When the oxygen interstitial (O_i) in the vicinity of the bixbyite In2O3(001)–amorphous Al2O3 interface (0.0 Å into the amorphous Al2O3 from interface 2, bonded to 1 Al + 1 In + 1 O at charge +2, bonded to 4 In at charge -2) is calculated with HSE06 (remark: one site in one model; a metastable level; not converged with the cell's size; this method missed its lab check), the transition level above valence band of bixbyite In2O3 (+2/+1) is 1.64 eV, the transition level below conduction band of bixbyite In2O3 (+2/+1) is 0.96 eV, the transition level above valence band of amorphous Al2O3 (+2/+1) is 1.18 eV and the transition level below conduction band of amorphous Al2O3 (+2/+1) is 4.26 eV.